{"formula": "InGaZnO4 (amorphous, quench rate = 3 K/ps)", "case": "O atom (bonded to 1 Ga and 2 Zn at 1.88 to 2.02 Å), melt-quench model no. 7, without defects", "xc": "r²SCAN with semicore states", "remark": "such values missed their lab check; a learned potential made the glass", "quadrupole coupling C_Q of ¹⁷O [MHz]": -4.30}